RaMo(PO4)2 in P-1, no. 2 by r2SCAN+U => D_calc 4.82 g/cm3, energy above the convex hull of competing phases -20 meV atom⁻¹
TlHgSe in P2_1/c, no. 14 by DFT (r2SCAN) => D_calc 8.50 g/cm3, energy above the convex hull of competing phases 61 meV atom⁻¹, cohesive energy 1.95 eV/atom